| formula | symmetry | case | theory | result |
|---|---|---|---|---|
| Sc2Co | I4/mcm | - | DFT-LDA | density of states within about 0.2 eV of the Fermi energy 1.260 states/eV per atom |
| Ta2Se3 | No. 11 | (100) plane strained biaxially by -1.2% | HSE06 hybrid DFT | calculated band gap E_g 0.00 eV |